Computed values

compound, symmetry, system, theory, remark, result, measured
OsSeTe, Pmn21, in the FeTeSe lattice, GW (G₀W₀@HSE06), -, calculated Eg (direct) 1.575 eV, -
cubic BZO, Pm-3m, "+3% shear, axes [110] and [001]", HISS+SOC, -, calculated Eg (direct) 5.583 eV, "unstrained BaZrO3 (cubic perovskite, Pm-3m): smallest direct gap 5.3 eV (Gamma-Gamma)"
BaAlGaB2O7, R3, +2.4% uniaxial strain along [11-20], DFT-LDA, -, calculated Eg (direct) 4.292 eV, -
zinc blende aluminium phosphide, -, "(111) biaxial strain, ε = +1.5%", GGA-PBEsol, -, calculated Eg (direct) 2.816 eV, "unstrained AlP (zincblende, F-43m): smallest direct gap 3.62 eV (300 K, excitonic gap, photoluminescence)"
Ba2PbS4Sr, P2/m, -, vdW-DF-cx, -, calculated Eg (direct) 2.454 eV, -
Pb3S2Se, I4/mmm, at a pressure of 4 GPa, HSE, -, calculated Eg (direct) 0.544 eV, -
BiO2 (bismuth tetroxide), C2/c, under uniaxial strain of +1% in the [001] direction, r²SCAN, -, calculated Eg (direct) 1.773 eV, "unstrained BiO2 (monoclinic, C2/c): optical gap 2.0 eV (powder, UV-Vis diffuse reflectance)"
Cs3SeTaTe3, R3m, -, HSE, -, calculated Eg (direct) 2.387 eV, -
H6Rb3Rh, Fm-3m, -, TASK, -, calculated Eg (direct) 4.322 eV, -
Ag2SnPbBr6, Cm, -, B1WC, -, calculated Eg (direct) 3.636 eV, -
CaS3Sn, R-3c, -, GGA-PBEsol, -, calculated Eg (direct) 0.471 eV, "CaS3Sn (orthorhombic, Pnma): band gap 1.72 eV (film)"
As2Ga5P3, Cm, at a pressure of 3 GPa, DD-r2SCANH+SOC, -, calculated Eg (direct) 2.482 eV, "GaP0.6As0.4 (alloy, F-43m): smallest direct gap 2.16 eV (polycrystal, 1e+17 carriers per cm³, 300 K, electroreflectance)"
Hf2S10Sn3, P-3m1, "+1.8% shear, axes [11-20] and [0001]", HSE06+D3(BJ), -, calculated Eg (direct) 2.483 eV, -
CsRb2KH4, P4/mmm, "-4.5% biaxial strain in the (001) plane, other dimensions held", DD-RSH-CAM, -, calculated Eg (direct) 4.781 eV, -
PN (phosphorus mononitride), C2/m, -, DD-r2SCANH, -, calculated Eg (direct) 3.323 eV, -
AsClSe, P63mc, -, LC-ωPBE, -, calculated Eg (direct) 5.718 eV, -
K2PdSe2, Immm, -, GW (G₀W₀@PBE), -, calculated Eg (direct) 2.556 eV, -
zinc-blende CdS, F-43m, -, HSE, -, calculated Eg (direct) 2.127 eV, "band gap 2.42 eV (sphalerite, 298 K)"
SrPbF6 (strontium hexafluoroplumbate(IV)), R-3, "+2.25% shear, axes [1-100] and [11-20]", DD-r2SCANH+SOC, -, calculated Eg (direct) 10.21 eV, -
low-pressure magnesium boronitride, -, "(0001) biaxial strain, ε = -1.5%", HSE, -, "calculated Eg (direct) 2.771 eV; elastic strain energy 4.096 meV/atom; average in-plane normal stress (+ tensile, − compressive) -3.645 GPa", -
Cs2F6Pd, P-3m1, at a pressure of 5 GPa, WC, -, calculated Eg (direct) 2.327 eV, -
Ag2MgSnTe4, I-42m, -, GGA-PBEsol, doubtful: the gap is so narrow that the bands may be crossed or inverted, calculated Eg (direct) 0.016 eV, -
AlClS, P3m1, under uniaxial strain of +1% in the [1-100] direction, revPBE0, -, calculated Eg (direct) 5.937 eV, -
AlInN4Sc2, C2/m, under uniaxial strain of -1.6% in the [100] direction, B1WC, -, calculated Eg (direct) 3.022 eV, -